First-principles data

Formula  Space group  Case  Functional  Remark  ΔE vs. C2/c order [meV/atom]
Ti3CN2  #12  ordered variant in Immm  TPSS  doubtful: it includes the strain energy of another functional's geometry  1.284
CrHf2N3  #12  ordered variant in Immm  PBE  doubtful: it includes the strain energy of another functional's geometry  -18.72
AuLiS2  #1  -  PBE  -  31.26